Simulation summary

According to r²SCAN+rVV10, the (11-20) surface of Be2Hf (space group P6/mmm) (7.5 Å film) has a density of states within about 0.2 eV of the Fermi level of 0.899 states/eV per atom.